crystal	symmetry	case	method	maximum displacement of a host atom from its unrelaxed position [Å]
CuPtF6	P-31c	neutral Cu self-interstitial, 48-atom cell	r2SCAN meta-GGA	0.227